DFT results

When trigonal SrLaCu₂P₂ (P3̄m1) is calculated with DFT (PBEsol), the (ρλ)_ab is 19.23 10⁻¹⁶ Ω m², the product of resistivity and electron mean free path along the c direction is 242.6 10⁻¹⁶ Ω m², the Poisson's ratio (Hill) is 0.231, the isotropic aggregate V_P is 5.335 km s⁻¹, the v_t (polycrystal) is 3.157 km s⁻¹ and the Debye temperature from elastic constants is 385.5 K.

When tetragonal ScZr₂ (I4/mmm) is calculated with DFT (PBEsol), the (ρλ)_ab is 8.561 10⁻¹⁶ Ω m², the product of resistivity and electron mean free path along the c direction is 12.59 10⁻¹⁶ Ω m², the Poisson's ratio (Hill) is 0.344, the isotropic aggregate V_P is 4.560 km s⁻¹, the v_t (polycrystal) is 2.226 km s⁻¹ and the Debye temperature from elastic constants is 263.8 K.

When hexagonal MgCu₅ (P6̄2m) is calculated with DFT (PBEsol), the (ρλ)_ab is 8.796 10⁻¹⁶ Ω m², the product of resistivity and electron mean free path along the c direction is 6.524 10⁻¹⁶ Ω m², the Poisson's ratio (Hill) is 0.327, the isotropic aggregate V_P is 4.822 km s⁻¹, the v_t (polycrystal) is 2.445 km s⁻¹ and the Debye temperature from elastic constants is 353.1 K.

When tetragonal Ti₂MoPd (P4/mmm) is calculated with r2SCAN meta-GGA, the (ρλ)_ab is 10.46 10⁻¹⁶ Ω m² and the product of resistivity and electron mean free path along the c direction is 18.46 10⁻¹⁶ Ω m².

When tetragonal TiZn₂Sb (I4̄m2) is calculated with r2SCAN meta-GGA, the (ρλ)_ab is 14.75 10⁻¹⁶ Ω m² and the product of resistivity and electron mean free path along the c direction is 20.55 10⁻¹⁶ Ω m².

When rhombohedral V₂AlC (R3m) is calculated with r2SCAN meta-GGA, the (ρλ)_ab is 8.292 10⁻¹⁶ Ω m² and the product of resistivity and electron mean free path along the c direction is 31.36 10⁻¹⁶ Ω m².

We ran DFT (PBEsol) on tetragonal SrZn₂PtGe (I4mm) and found that its (ρλ)_ab is 16.62 10⁻¹⁶ Ω m², its product of resistivity and electron mean free path along the c direction is 13.25 10⁻¹⁶ Ω m², its Poisson's ratio (Hill) is 0.334, its isotropic aggregate V_P is 3.843 km s⁻¹, its v_t (polycrystal) is 1.921 km s⁻¹ and its Debye temperature from elastic constants is 238.6 K.

When tetragonal NbAgIn₂ (P4/mmm) is calculated with r2SCAN meta-GGA, the (ρλ)_ab is 22.86 10⁻¹⁶ Ω m² and the product of resistivity and electron mean free path along the c direction is 20.94 10⁻¹⁶ Ω m².